Calculated properties

With HSEsol, we obtain for As_Sb (site 1 of 3) in Bi1 S6 Sb3 (No. 11) (5.56% As doping) a theoretical max. energy gap near E_F of 1.399 eV and a theoretical highest occupied to lowest unoccupied eigenvalue gap of 1.399 eV.
Calculations on Te_I in a sheet of Cl1 I2 Rh1 (1-in-16 replacement) with N12 yield a total spin magnetic moment of the cell of 1 Bohr magnetons and a largest atomic spin magnetic moment of 0.325 Bohr magnetons.
Calculations on the (11-20) surface plane of Cs1 F6 Fe1 Ga1 (No. 149) (10.8 Å thick film) with PBEsol yield a surface energy σ of 0.31 J/m².
With HSE06, we obtain for Au_Rh (site 2 of 2) in Rh1 Si2 (No. 12) (1-in-12 replacement) a substitution energy E_sub of 2.39 eV.
Calculations on Ag1 F12 Ta2 (No. 2) with r²SCAN+SOC yield a density of states N(E) averaged over approximately E_F ± 0.4 eV of 0.197 states/eV per atom.
With HSE06, we obtain for Ir substituting for Pb in galena (PbS) (Fm-3m) (6.25% Ir) a theoretical highest occupied to lowest unoccupied eigenvalue gap of 0.000 eV.
Calculations on Hf_Ca in Ca1 In1 N1 Y2 (No. 123) (25% Hf doping) with PBEsol yield a density of states N(E) averaged over approximately E_F ± 0.4 eV of 0.328 states/eV per atom.
Calculations on the (010) surface of Ta4CN (C2/m) (6.2 Å film) with r²SCAN+D3(BJ) yield a work function of 3.66 eV.
Calculations on YGe2TaO8 (I-4m2) with SevenNet-l3i5 (machine-learned potential) yield an elastic stiffness coefficient c44 of 69.59 GPa and a polycrystalline Poisson's ratio ν (Hill average) of 0.315.
With GW (G0W0@r²SCAN), we obtain for Ca1 O6 Ta2 (No. 12) a theoretical max. energy gap near E_F of 6.525 eV and a theoretical highest occupied to lowest unoccupied eigenvalue gap of 6.525 eV. Measurements on Ca1 O6 Ta2 (phase not stated) find a band gap of 4.0 eV.
Calculations on Ag1 Cu3 Ge8 Hf4 (No. 121) with PBEsol yield a volume of 16.3 Å^3/atom.
Calculations on a (110) film of TiRu (about 9 Å thick) with PBEsol yield a work function of 4.65 eV.